Calculated properties

DFT (LDA) predicts that strontium acetylide-I (-4.5% equibiaxial strain in (001), other strain components zero) has a calculated direct band gap of 2.055 eV.
r2SCAN+rVV10 predicts that orthorhombic CaPbHf₂O₆ [Imm2] has a ΔH_f of -3.24 eV atom⁻¹.
DFT-HSE06 predicts that monoclinic Y₃Zn₂CdIn₆ [C2/m] has a mean atomic volume of 23.1 Å^3/atom.
MACE-MPA-0 (machine-learned potential) predicts that monoclinic Sc₄PAsBiSb [P2/m] has a ΔH_f of -1.10 eV atom⁻¹.
PET-OMAD-S (machine-learned potential) predicts that orthorhombic Y₂PtSi [Amm2] has a bulk modulus K of 93 GPa.
DFT-PBEsol predicts that orthorhombic Ag₂InF₅ [Immm] has a lowest Γ-point phonon frequency excluding acoustic modes (imaginary reported as negative) of 46.24 cm-1.
DFT-HSE06 predicts that trigonal ZnHfN₂ [P3m1] has a calculated electronic band gap of 3.36 eV.
DFT-r2SCAN gives Al4AsBi3 [P-43m] a ΔH_f of -0.12 eV atom⁻¹.
DFT-PBEsol gives tetragonal Mo₂Ru₃ [I4/mmm] a lowest Γ-point phonon frequency excluding acoustic modes (imaginary reported as negative) of 94.10 cm-1.
DFT-r2SCAN predicts that monoclinic Ti₄BC₃ [Cm] (remark: doubtful: the cell and its end members may not have kept one structure) has an E_mix (ref. TiB and TiC, both Cmcm) of 375.4 meV/atom.
HSEsol+SOC gives tetragonal Mg₂HfZrAu₄ [P4/mmm] a calculated electronic band gap of 0.00 eV.
GW (G₀W₀@r2SCAN) predicts that hexagonal carborundum [P-6m2] has a calculated electronic band gap of 2.65 eV. In the lab, SiC (2H, P63mc) shows a band gap of 3.3 eV (indirect).
r2SCAN+D3(BJ) gives AlAsSiS [P3m1] a length of lattice vector a of 3.633 Å, a cell parameter along the c axis of 7.847 Å, a ρ of 3.001 g/cc and a mean nearest-neighbour distance of 2.340 Å.
DFT-r2SCAN predicts that trigonal CaBe₅As₄ [P-3m1] has a directional harmonic mean hole mass ⟨1/m_h*⟩⁻¹ of 0.313 m₀.
DFT (LDA) gives tetragonal Zr₂InAl [P4/mmm] (+1% equibiaxial strain in (100), other strain components zero) a lowest Γ-point phonon frequency excluding acoustic modes (imaginary reported as negative) of 99.77 cm-1.
DFT-PBEsol predicts that orthorhombic indium(II) sulfide [Pnnm] (+0.5% (001) biaxial strain) has a lowest Γ-point phonon frequency excluding acoustic modes (imaginary reported as negative) of 41.03 cm-1, an average ε_∞ of 10.46 and a polarization-averaged long-wavelength refractive index of 3.235.